Simulation summary

AM05 run on LaZrPd2 intermetallic in P4/mmm, (1 1 0) surface, 7.1 Å film finished: WF = 2.41 eV
LDA run on MgZrPd2 in P4/mmm, (110) surface, 9.1 Å film finished: WF = 4.15 eV
r²SCAN run on Cs2Ge3Te5 in C2/m, (010) surface, 6.5 Å film finished: WF = 4.10 eV
HISS run on CaMnSb2 (calcium manganese antimonide) in P4/nmm, (1 0 0) surface, 6.4 Å film (remark: not the ground state; doubtful) finished: WF = 4.09 eV
HSE06 run on Sc3AgIn2 intermetallic in P4/mmm, (1 1 0) surface, 4.7 Å film finished: WF = 3.72 eV
PBEsol run on Mn2Pt5Zn intermetallic in Pbam, (1 0 0) surface, 10.9 Å film finished: WF = 4.70 eV
SCAN+rVV10 run on Y3Pd2Ga3Ge (yttrium palladium gallium germanide) in P-62m, (10-10) surface, 6.4 Å film finished: WF = 3.35 eV
r2SCAN+D3(BJ) run on SbP in P-1, sheet, 4 layers (remark: doubtful) finished: WF = 4.54 eV
LDA run on Fe6ZrGe4 (iron zirconium germanide) in R-3m, (0001) surface, 13.1 Å film (remark: not the ground state) finished: WF = 4.91 eV
HSE06 run on Co3Pt2Al in P4/mmm, (101) surface, 10.4 Å film finished: WF = 4.46 eV
BLYP run on RuNi2Al3 intermetallic in P4/mmm, (1 0 1) surface, 8.4 Å film finished: WF = 3.74 eV
HSE06 run on Ti4Mo3 intermetallic, (10-11) surface slab, about 11 Å thick ({433} on the underlying cubic axes) finished: WF = 3.14 eV
LDA run on ReMoS3Se in P2/m, 2D sheet, 4 layers finished: WF = 4.50 eV
vdW-DF2 run on Co3PdNi2 in P-6m2, (11-20) surface, 3.8 Å film finished: WF = 5.02 eV
PBEsol run on CdSn2As2 (cadmium tin arsenide) in R-3m, (11-20) surface, 8.1 Å film finished: WF = 4.56 eV
HISS run on CrMnSe4 in P2/m, sheet, 2 layers finished: WF = 6.33 eV